{"formula": "Sr2HfPtO6", "sg": "C2/m, monoclinic", "case": "(001) in-plane biaxial strain of -1.5%", "xc": "DFT (r2SCAN)", "maximum first-shell bond length around platinum [Å]": 2.003, "relative change in the (001) interplanar spacing [%]": 1.490}
{"formula": "Ru2PtNi", "sg": "Cmmm, orthorhombic", "case": "(100) in-plane biaxial strain of +0.8%", "xc": "DFT (r2SCAN)", "maximum first-shell bond length around platinum [Å]": 2.685, "relative change in the (100) interplanar spacing [%]": -0.768}
{"formula": "MoPt2-type VPt2", "case": "(001) in-plane biaxial strain of -1%", "xc": "DFT (r2SCAN)", "maximum first-shell bond length around platinum [Å]": 2.879, "relative change in the (001) interplanar spacing [%]": 0.956}
{"formula": "Pt3TeS5", "sg": "Cm, monoclinic", "case": "under uniaxial strain of -3% in the [010] direction", "xc": "r2SCAN+D3(BJ)", "maximum first-shell bond length around platinum [Å]": 2.641, "strain averaged over the two transverse directions [%]": 1.896}
{"formula": "PtAu3", "sg": "C2/m, monoclinic", "case": "(001) in-plane biaxial strain of -2.4%", "xc": "DFT (r2SCAN)", "maximum first-shell bond length around platinum [Å]": 2.929, "relative change in the (001) interplanar spacing [%]": 4.199}
{"formula": "PtPd2", "sg": "Cmcm, orthorhombic", "case": "under uniaxial strain of -1.5% in the [001] direction", "xc": "DFT (r2SCAN)", "maximum first-shell bond length around platinum [Å]": 2.824, "strain averaged over the two transverse directions [%]": 0.691}
{"formula": "orthorhombic PtSi", "sg": "Pnma", "case": "+3% biaxial strain in the (100) plane", "xc": "DFT (PBEsol)", "maximum first-shell bond length around platinum [Å]": 2.995, "relative change in the (100) interplanar spacing [%]": -2.542}
{"formula": "Pt4AgTiCu4", "sg": "Pmmm, orthorhombic", "case": "pressure: 20 GPa", "xc": "DFT (r2SCAN)", "maximum first-shell bond length around platinum [Å]": 2.806, "change in cell volume [%]": -8.069}